DFT results

With r2SCAN+U+rVV10, we obtain for the cesium chromium chloride Cs₂CrCl₆ (space group P6₃mc) a formation energy from the elements of -1.68 eV atom⁻¹.

Calculations on Sc₂HfIr intermetallic (space group Cmcm) with r2SCAN meta-GGA yield a formation energy from the elements of -0.57 eV atom⁻¹.

Calculations on V₅FeIr₄ intermetallic (space group P4/mmm) with r2SCAN meta-GGA yield a formation energy from the elements of -0.43 eV atom⁻¹.

With r2SCAN+rVV10, we obtain for the thallium plutonium sulfide Tl₂PuS₃ (space group P2₁/m) a formation energy from the elements of -1.14 eV atom⁻¹.

Calculations on the potassium zinc gallium chloride KZnGaCl₄ (space group P2₁/m) with r2SCAN+rVV10 yield a formation energy from the elements of -1.49 eV atom⁻¹.

With r2SCAN meta-GGA, we obtain for the calcium gallium oxide CaGa₂O₄ (space group Fd-3m) a formation energy from the elements of -2.37 eV atom⁻¹.

With r2SCAN meta-GGA, we obtain for Zr₂RhZn intermetallic (space group P4/mmm) a formation energy from the elements of -0.52 eV atom⁻¹.

With r2SCAN+rVV10, we obtain for C8H7Br2NO (space group P21/c) a formation energy from the elements of -0.13 eV atom⁻¹.

Calculations on Co₂NbGa intermetallic (space group P6₃/mmc) with r2SCAN meta-GGA yield a formation energy from the elements of -0.22 eV atom⁻¹.

With r2SCAN+rVV10, we obtain for Tl₃Mn₂SbSe₆ (space group C2/m) a formation energy from the elements of -0.57 eV atom⁻¹.

With r2SCAN meta-GGA, we obtain for Mg₃Cu₂Ga intermetallic (space group Fd-3m) a formation energy from the elements of -0.19 eV atom⁻¹.

With r2SCAN meta-GGA, we obtain for Pd₂SbO₆ (space group P4₂/mnm) a formation energy from the elements of -0.87 eV atom⁻¹.

Calculations on the cesium calcium bismuth iodide CsCaBiI₆ (space group P312) with r2SCAN+rVV10 yield a formation energy from the elements of -1.22 eV atom⁻¹.

Calculations on Li3HoBi2S6 (space group C2/m) with r2SCAN meta-GGA yield a formation energy from the elements of -1.27 eV atom⁻¹.

With r2SCAN meta-GGA, we obtain for the magnesium platinum gold oxide MgPt₂AuO₆ (space group Cmmm) a formation energy from the elements of -0.95 eV atom⁻¹.

With r2SCAN+U, we obtain for the magnesium vanadium fluoride MgVF₆ (space group P-1) a formation energy from the elements of -3.34 eV atom⁻¹.